Calculated properties

When a vacancy of O at the 180° domain wall on (010) in polar orthorhombic (Pca21) HfO2 (with the tetragonal pattern reversed and the polar layers in register, which is locally Pbca, charge +2, defect at (0.25, 0.25, 0.25) of the non-polar parent's cell, 4-fold O site, one defect per 53 Å² of wall, wall moving with oxygen crossing the cation plane) is calculated with HSE06 on r2SCAN+rVV10 geometries (remark: not checked against measurements), the energy barrier for moving the defect-free domain wall over the same wall area is 0.930 eV.

When interstitial Al in 1T-HfS2 (space group P-3m1) is calculated with r2SCAN+rVV10 with HSE06 band edges (remark: a further charge may be stable; a lower state may be missing), the highest thermodynamically stable charge state is 3 e and the lower limit of the stable charge states is 0.00 e.

When a surface N atom (bonded to 2 H and Al, and to Al of the adsorbate; donating 2 H bonds to N; level with the adsorbate-free surface's top heavy atom; one of 2 alike) beside the adsorbed product of the step N-H* + AlBr3 → N-AlBr2* + HBr on (10-10) surface of AlN with one NH₂ group bound to each outermost aluminum atom and one hydrogen atom to each outermost nitrogen atom (areal coverage of 1.08 per square nanometer) is calculated with r2SCAN ΔSCF on r2SCAN+rVV10 geometries (remark: its lab check passed, but had no case like this; the product may have lower forms), the N 1s core-electron binding energy (CEBE) from the adsorbate-free substrate's vacuum level on a scale anchored to one measured line is 402.36 eV, the N 1s binding energy shift relative to the substrate peak is 1.50 eV, the N 1s BE shift from the substrate line (initial-state part only) is 0.60 eV and the final-state component of the N 1s CLS (referenced to the substrate line) is 0.90 eV.

When solid Zn(C11H22N2OPS)2 (C11H22N2OPS has SMILES CC(C)P([S-])(=NC(=O)N1CCCC1)C(C)C) (molecular solid, space group: P-1, formula units per primitive cell: 2) is calculated with rev-vdW-DF2 (remark: this method missed its lab check on differences between like compounds; this functional's sublimation energies depend on the pseudopotentials), the vibrationless sublimation energy Δ_subE at 0 K is 206.1 kJ mol⁻¹, the enthalpy of sublimation at 298 K is 201.5 kJ mol⁻¹, the crystal dissociation energy into unrelaxed monomers is 214.5 kJ mol⁻¹ and the molecular relaxation energy (gas-phase minimum minus isolated molecule at its crystal geometry) is -8.4 kJ mol⁻¹.

We ran HSE06 on r2SCAN geometries on helium interstitial at the I_2 intrinsic stacking fault on the (0001) plane in zinc monoxide (space group P6₃mc, hexagonal) (defect charge of 0) (remark: not checked against measurements) and found that its defect–fault interaction energy at the energetically preferred fault site, negative if attractive is 0.277 eV and its ΔE_seg (most favorable site near the fault, negative = segregation favored) is -0.001 eV.

We ran ωB97M(2) with measured sublimation enthalpies and rev-vdW-DF2's formation energy of the solid on the reaction Ni(CH2CHCH2)2(g) + 2/3 Si3H8(g) → NiSi2(s) + 2 CH3CHCH2(g) + 5/3 H2(g) (remark: the same calculation in ωB97M-V missed its lab check) and found that its heat of reaction at 298 K (ΔH) is -2.15 eV.

We ran r2SCAN+rVV10 on Pca2₁ ZrO₂ with 6.25% Sc on cation sites and 3.12% F on anion sites (stress-free cell, one SQS of composition Zr₃₀Sc₂O₆₂F₂, uniform +P to -P reversal, polar ↔ spacer layers) (remark: not checked against measurements; the band's highest image may be no saddle; another path to the same state is lower) and found that its energy barrier to polarisation reversal, ΔE_b is 114.0 meV per formula unit.

We ran r2SCAN ΔSCF on a fluorine–magnesium defect pair (F_N–Mg_Ga) in wurtzite gallium mononitride (space group P6₃mc, hexagonal) (charge +1, atom: N with 3 Ga at 1.91 to 1.92 Å and 1 Mg at 1.99 Å, 2.0 Å from the defect) (remark: such values missed their lab check) and found that its N 1s core-level shift relative to the perfect crystal is -0.29 eV, its initial-state N 1s binding-energy shift with respect to the pristine crystal is -0.42 eV and its ΔE_B(N 1s) due to final-state effects (vs. the pristine host) is 0.13 eV.

We ran r2SCAN+rVV10 on bis(ethylcyclopentadienyl)ruthenium adsorbed on a full inhibitor layer of acetic acid (bound by AcOH + NH2* → C2H3O2* + NH3; 4.3 per nm²) on a-Si₃N₄ with 4.3 NH₂/nm² and 4.3 NH/nm² (lateral cell area: 1.16 nm²) (remark: one patch of a glass that a learned potential made; the slab has a lower form) and found that its shortest distance from the molecule's Ru to the surface's H is 2.82 Å, its height of the precursor Ru atom above the topmost heavy atom of the undisturbed layer is 0.8 Å and its net charge of the adsorbed molecule by Bader charge analysis is 0.04 e.

When polar orthorhombic ZrO₂ (space group 29) with cation-site Al at 6.25% and compensating O vacancies on 1.56% of the O sublattice ((111) film, 0% biaxial strain, one Zr₃₀Al₂O₆₃ SQS) is calculated with r²SCAN (remark: not checked against measurements), the direction-averaged clamped-strain static permittivity is 29.5, the ε_zz^S (static, z along the film normal) is 30.6, the mean optical dielectric constant is 4.91, the static k value along the long a-axis at fixed strain is 21.2, the static dielectric constant along b at fixed strain is 29.4 and the ε_cc(0) at fixed strain, c being the polar axis is 37.9.

When an O atom (bonded to 3 In and 1 Zn; 2.76 Å from the defect) at interstitial H (charge -1; as a hydroxyl; nearest metals Zn at 2.5 Å, In at 2.5 Å, In at 2.5 Å, In at 2.7 Å and Zn at 2.9 Å) in amorphous InGaZnO_x (In/Ga/Zn molar ratio 4/2/3) is calculated with LAK on r2SCAN geometries (remark: such values missed their lab check; a learned potential made the glass; it may ionize in a larger cell; metals trap two of the electrons, and in HSE06 such forms are almost never as stable as charge +1; the sign means little, as η is near 1), the C_Q(¹⁷O) is -1.57 MHz.

When the C₂H₅* + O* → CH₃CH* + OH* step on the (211) surface of Rh is calculated with rev-vdW-DF2 (remark: not checked against measurements), the reaction energy with each species adsorbed separately is -0.32 eV.

When a gallium–hydrogen defect pair (Ga_Si–Hᵢ) in quartz (silicon(IV) oxide) (space group P3₂21, trigonal) (charge -1, spin 1/2, about C1 symmetry, nucleus: Ga with 3 O at 1.82 to 1.93 Å, part of the defect and with the most spin) is calculated with PBEsol on HSE06 geometries (remark: this charge is never the stable one; the isotropic part lacks core polarization), the ⁶⁹Ga isotropic hyperfine coupling is 4169 MHz and the ⁶⁹Ga anisotropic hyperfine parameter b (A∥ = a + 2b) is 81.5 MHz.

We ran r2SCAN+rVV10 on polar orthorhombic ZrO₂ (space group 29) with cation-site Mg at 3.12% and compensating O vacancies on 1.56% of the O sublattice ((111) film with ε_xx = ε_yy = +3% in the film plane, one quasirandom Zr₃₁MgO₆₃ supercell, monodomain, index 1 for the long axis, index 3 for the polarization direction relative to fluorite) (remark: the polar phase is strongly distorted) and found that its clamped-ion term e33^(0) is 0.56 C m⁻², its internal-strain contribution to the piezoelectric constant e33 is -1.82 C m⁻² and its frozen-ion elastic constant C33 is 409 GPa.

We ran r²SCAN on As migration by the interstitial mechanism in rutile GeO2 (space group P42/mnm) (path: the lowest for long-range travel along one line, charge +3) (remark: not checked against measurements) and found that its migration energy ΔE_m is 1.91 eV.

When SnNi₃ (space group Pmmn, orthorhombic) (axes labelled so that a is shorter than b) is calculated with RPBE (remark: not checked against measurements), the aa component of the squared intraband plasma frequency, (ħω_p,aa)² is 20.6 eV², the b-axis Drude plasma energy squared is 14.4 eV² and the square of the intraband plasma energy along the c axis is 18.5 eV².

We ran r2SCAN with half a core hole on an O atom (neighbours Ga at 1.83 Å (which has 4 O), In at 2.15 Å (6 O), In at 2.17 Å (6 O)) in a-InGaO (In:Ga = 1:1) (quenched, defect-free, sample ID 3, 1 eV broadening applied, energy calibrant: measured ZnO peak) (remark: such values missed their lab check; a learned potential made the glass) and found that its O K-edge XANES onset energy at σ = 0.25 Mb is 531.85 eV, its center of gravity of the O K-edge absorption from 528 to 548 eV is 538.32 eV, its O K-edge XAS peak position (1st of 2 peaks) is 535.1 eV and its hν at the 2nd of 2 O K-edge absorption maxima is 540.1 eV.

We ran DD-PBE0 on HSE06 geometries on a vacancy of Si next to interstitial H in 3C-SiC (space group F-43m) (3C polytype, charge 0, spin 3/2, about C3v symmetry, nucleus: Si with 4 C at 1.85 to 1.89 Å, 1.85 Å from the atom with the most spin, mean of 6 alike) (remark: a state with opposed spins is lower; not HSE06's ground state) and found that its net unpaired spin inside the atomic Voronoi polyhedron is 0.011 electrons.

We ran LAK on r2SCAN geometries on an In atom (bonded to 6 O at 2.12 to 2.33 Å) in amorphous InGaZnO_x (In/Ga/Zn molar ratio 4/1/1) (quenched structure 3, no defects) (remark: such values missed their lab check, which had only other elements; a learned potential made the glass) and found that its ¹¹⁵In NQCC (C_Q) is 116 MHz.

When an O atom (neighbours Zn at 2.10 Å (which has 4 O), In at 2.11 Å (4 O), In at 2.28 Å (5 O), In at 2.42 Å (5 O); 2.45 Å from the defect) at an O vacancy (charge 0; the missing O was bonded to 3 In; nearest metals In at 1.7 Å, In at 1.8 Å, In at 2.1 Å, Zn at 3.1 Å and In at 3.2 Å) in InGaZnO₄ in the amorphous state is calculated with HSE06 ΔSCF on r2SCAN geometries (remark: not checked against measurements; a learned potential made the glass), the XPS chemical shift ΔE_b of the O 1s level relative to its mean in the defect-free film is -0.85 eV.

We ran r2SCAN + Boltzmann transport with a constant relaxation time on MoZrGe (space group Pnma, orthorhombic) (r2SCAN-optimized geometry with lattice parameters b < a < c) (remark: this method missed its lab check on Hall coefficients for a constant mean free path; a component's sign depends on the scattering that is assumed) and found that its ordinary R_H at 295 K (H ∥ a, low-field limit, negative if electron-like) is -0.378 ×10⁻¹⁰ m³/C, its ordinary R_H at 295 K (H ∥ b, low-field limit, negative if electron-like) is -5.77 ×10⁻¹⁰ m³/C, its ordinary part of the weak-field Hall coefficient at 295 K for H//c (R_H < 0 if electron-like) is 0.251 ×10⁻¹⁰ m³/C and its 295 K ordinary Hall coeff. (low field, avg. over directions, − for electrons, + for holes) is -1.97 ×10⁻¹⁰ m³/C.

We ran optB88-vdW on rev-vdW-DF2 geometries on an ordered monolayer of C6H6O (R-OH → RO* + H*, R = phenyl, H* on a surface anion) on bare α-Al2O3(0001) (2.56 molecules per nm², 1 per cell) (remark: not checked against measurements) and found that its reaction energy per molecule relative to the uncoated surface and gas-phase molecules (negative = favorable) is -2.43 eV.

When the reaction Al(C2H5)2(acac)* → Al(C2H5)2* + acac* on Al-terminated θ-CuAl2(001) (acac: acetylacetonate) is calculated with rev-vdW-DF2 (remark: the surface itself rearranges; DFT didn't follow the whole path), the Al–O distance in the transition state, breaking bond is 2.42 Å, the TS imaginary mode frequency with a frozen slab (absolute value) is 38 1/cm, the Bader charge on the adsorbate in the transition state (net) is -2.23 e and the ZPVE correction to the forward barrier height is -0.05 eV.

We ran r²SCAN on wz-ZnO with Y and compensating vacancies on 8.33% and 4.17% of the cation lattice sites, respectively (single-domain, fully relaxed Zn₄₂Y₄O₄₈ supercell, one special quasi-random structure) (remark: the same calculation in r2SCAN+rVV10 missed its lab check; functionals disagree widely) and found that its d33,f of a substrate-clamped film along the c axis is 5.12 pm/V.

When the second intermediate in the aqueous cleavage of the Si-Si bond of Si(OH)3-SiH3 (a cluster model of silicon) by OH⁻ (1 further explicit water, etchant at 1 mol/L, associative path; at this point: with the bond broken and a new group on the center) is calculated with B3LYP-D4/C-PCM, the Si-Si bond distance (bond to the leaving group) is 4.448 Å.

In experiments on Si (Fd-3m), the defect level above the valence band is 0.617 eV (for Zn, acceptor) and the defect level below the conduction band is 0.55 eV (for Zn, acceptor). We ran DD-r2SCAN on substitutional zinc in c-elemental silicon (spin-polarized, total moment 2 μB at charge state 0 and 1 μB at charge state -1) (remark: the spin is unsure) and found that its transition level ε(0/−) measured from the VBM is 0.29 eV and its transition level ε(0/−) measured down from the CBM is 0.85 eV.

We ran optB88-vdW//rev-vdW-DF2 on SiCl₂I(a) → SiCl₂(a) + I(a) on the Si-terminated (111) face of TiSi₂, Strukturbericht C54 (remark: not checked against measurements) and found that its reaction energy with each species adsorbed separately is -0.12 eV.

When an O_3≡Si• defect near the SiO₂/Si(001) interface (model 2) (2.6 Å into the amorphous SiO2 from interface 1, total charge 0, reaction: Si• + HF → Si-F + H) is calculated with r2SCAN+rVV10 (remark: one path at one site in one model; the released atom ends up bonded, not free; not checked against measurements), the relative energy of the transition state (zero: separated neutral dangling bond and HF gas molecule) is 0.34 eV and the reaction energy for infinitely separated reactants and products is -1.18 eV.

We ran HSE on a vacancy of Te beside a vacancy of Te in the same plane in free-standing monolayer GaTe (remark: such values missed their lab check) and found that its transition level ε(+/0) measured from the VBM is 0.39 eV, its transition level ε(+/0) measured down from the CBM is 1.79 eV, its absolute (+1/0) transition level (vacuum level = 0) is -5.34 eV, its transition level ε(0/−) measured from the VBM is 1.35 eV, its transition level ε(0/−) measured down from the CBM is 0.82 eV and its absolute (0/-1) transition level (vacuum level = 0) is -4.38 eV.

When D022 Pd₃Ta (space group I4/mmm, tetragonal) (Fuchs–Sondheimer p = 0, no grain-boundary scattering, averaged over orientations) is calculated with RPBE + a Boltzmann size-effect model (remark: not checked against measurements; its bulk resistivity comes from a calculation that missed its lab check), the film resistivity ρ at t = 5 nm, T = 295 K is 26.0 μΩ cm, the film resistivity ρ at t = 10 nm, T = 295 K is 18.9 μΩ cm, the film resistivity ρ at t = 20 nm, T = 295 K is 14.9 μΩ cm and the film resistivity ρ at t = 50 nm, T = 295 K is 12.5 μΩ cm.

We ran r2SCAN+rVV10//rev-vdW-DF2 on MoF5 adsorbed on Si-terminated tetragonal MoSi2(112) precovered with 16.9 Si per nm² (1.24 nm² cell) (remark: the same calculation in rev-vdW-DF2 missed its lab check on clean surfaces; the surface itself rearranges; the layer rearranges into a lower form than its reference; an adsorbed state may be short-lived; a ligand has nearly left the adsorbed molecule; the layer has a lower arrangement that the search missed) and found that its energy of adsorption (negative = exothermic) is -2.06 eV and its change in adsorption energy relative to the clean surface (positive = weaker binding) is 1.35 eV.

We ran LAK on r2SCAN geometries on a Zn atom (neighbours O at 1.91, 1.91, 1.99 and 2.13 Å; H at 1.87 Å; nearest metal Zn at 2.98 Å; 1.87 Å from the defect) at interstitial H (charge 0; as H on metal; nearest metals Zn at 1.7 Å, Zn at 1.8 Å, Zn at 1.9 Å, Zn at 2.8 Å and Zn at 3.5 Å) in amorphous Ga-Zn oxide (Ga:Zn = 1:2) (remark: a learned potential made the glass; the structure isn't a minimum in HSE06; this form is never the stable one in HSE06) and found that its s-orbital spin population in the atom's PAW sphere is -0.005 electrons, its p component of the local spin magnetization in the PAW sphere is -0.007 electrons and its d spin density integrated over the atom's PAW sphere is 0.054 electrons.